First-principles data

- CoNi2IrAl4 intermetallic (Pmmm): optB88-vdW N(E) within ~0.2 eV of EF 0.454 states/eV per atom
- CaB2O4 (Cccm): GGA-PBEsol static dielectric constant κ 8.1
- IrSiTe (P2_1/c): GAM (remark: doubtful) directional harmonic mean hole mass ⟨1/mh*⟩⁻¹ 0.354 mₑ
- Ti2V4CN5 (P3m1): PET-OMat-S (machine-learned potential) volume 9.1 A^3/atom
- V6PtNi intermetallic (Pm-3): GGA-PBEsol volume 12.9 A^3/atom
- Ti5Cr (P4/mmm): mBEEF (remark: doubtful: it includes the strain energy of another functional's geometry) formation energy per atom 0.12 eV per atom
- MnRuNiAl intermetallic (F-43m), uniaxial [001] strain of +2.25%: SevenNet-0 (machine-learned potential) volume 12.8 A^3/atom
- ordered Sn0.5Ge3.5C (I-4m2), (100) plane strained biaxially by -1%: HSE calculated VBM–CBM gap 0.00 eV